First-principles data

DFT-PBEsol gives Sb at the Sn position (Sb_Sn) in rock-salt SnSe in Fm-3m, No. 225 (1 in 16) a theoretical HOMO-LUMO energy gap ΔE_HL of 0.000 eV.
PBE0 predicts that Pb substituting for Bi (site 1 of 3) in nevskite (BiSe) in P-3m1 (1 in 18) (remark: doubtful: the step to a band edge, which was taken from another method's bands, may not hold here) has a theoretical HOMO-LUMO energy gap ΔE_HL of 0.000 eV.
DFT-PBE predicts that Al substituting for Si (site 6 of 7) in Si7Ge6Sn in Cm (1 in 21) has a theoretical HOMO-LUMO energy gap ΔE_HL of 0.000 eV.
DFT (LDA) predicts that Sn at the Al position (Sn_Al) (site 1 of 2) in In4Al2As5Sb in P1, No. 1 (1 in 4) has a theoretical HOMO-LUMO energy gap ΔE_HL of 0.000 eV.
WC predicts that a neutral vacancy on the B sublattice (V_B) (site 2 of 2) in B4AlSb5 in Cm, No. 8 (30-atom cell) has a theoretical HOMO-LUMO energy gap ΔE_HL of 0.000 eV.
DFT-PBEsol predicts that a neutral As-on-In antisite (As_In) (next to 2 As and 2 P) in In4PAs3 in Amm2, No. 38 (32-atom cell) has a theoretical HOMO-LUMO energy gap ΔE_HL of 0.000 eV.
DFT-PBEsol predicts that a neutral vacancy on the Si sublattice (V_Si) (site 1 of 9) in GeSi3 in Pm, No. 6 (24-atom cell) has a theoretical HOMO-LUMO energy gap ΔE_HL of 0.000 eV.
DFT (LDA) gives Al at the Cd position (Al_Cd) (next to 2 S and 2 Te) in MgCd2STe2 in Imm2, No. 44 (under +2% of biaxial strain in the (100) plane ({100} on the underlying tetragonal axes), 25% Al) a theoretical HOMO-LUMO energy gap ΔE_HL of 0.000 eV.
DFT-PBEsol gives CdHgSe2 in P-4m2 a theoretical HOMO-LUMO energy gap ΔE_HL of 0.000 eV.
DFT-HSE06 gives a neutral vacancy on the Mo sublattice (V_Mo) in WMoSTe3 in P3m1, No. 156 (24-atom cell) (remark: doubtful: the moment doesn't fit the electron count, so bands are partly filled on this k-mesh) a theoretical HOMO-LUMO energy gap ΔE_HL of 0.000 eV, a total magnetization of the cell of 1.5 Bohr magnetons and a maximum spin magnetic moment on a single atom of 0.465 Bohr magnetons.
DFT-r2SCAN predicts that InAlSbBi in R3m has a theoretical HOMO-LUMO energy gap ΔE_HL of 0.000 eV.
HSE06@PBE predicts that a neutral vacancy on the Te sublattice (V_Te) (next to 3 Ge and 3 Sb) in GeBiSbTe4 in R3m, No. 160 (28-atom cell) (remark: doubtful: the step to a band edge, which was taken from another method's bands, may not hold here) has a theoretical HOMO-LUMO energy gap ΔE_HL of 0.088 eV.